| Formula | Symmetry | Case | Functional | Electron work function [eV] | measured |
|---|---|---|---|---|---|
| Mg5HfAg4 | P4/mmm | (110) surface, 8.9 Å film | GGA-PBEsol | 3.94 | - |
| RuO₂ | C2/m, #12 | (001) slab, 10.8 Å thick film | vdW-DF-C09 | 5.45 | RuO2 (P42/mnm): work function = 4.9 eV |
| MgAg₂Cu | - | (100) film, thickness ≈ 10 Å, indexed as {110} in the underlying tetragonal cell, Au substituted for the outermost Ag | mBEEF | 4.35 | - |
| Ca2HgSn | Fm-3m | (110) surface, 8.0 Å film | HSE | 3.38 | - |